## (2×1)-reconstructed silicon (100) surface with one chlorine atom bonded to each dimer atom, one impact of a neutral 50 eV Ar atom, incident at 75° from the normal, on a line that passes 0.97 Å from Cl 1.9 Å above the top and 0.70 Å from Cl 1.9 Å above the top, slab at 0 K, at the moment of the greatest force on the projectile
r2SCAN molecular dynamics results
remark: one trajectory, not a mean
force on the projectile: 17.5 eV/Å
distance from the projectile to the nearest Cl atom: 1.86 Å
depth of the projectile (below the host's highest atom, negative above it): -3.66 Å
kinetic energy of the projectile: 41.87 eV

## Pt(111) without adsorbates, one impact of a neutral 14.3 eV Xe atom, at peak projectile force in an impact at 45° to the surface normal on a slab at 0 K, incoming line at perpendicular distances of 0.70 and 1.57 Å from two uppermost Pt atoms
r2SCAN molecular dynamics results
remark: one trajectory, not a mean
force on the projectile: 27.1 eV/Å
distance from the projectile to the nearest Pt atom: 1.96 Å
depth of the projectile (below the host's highest atom, negative above it): -1.56 Å
kinetic energy of the projectile: 4.35 eV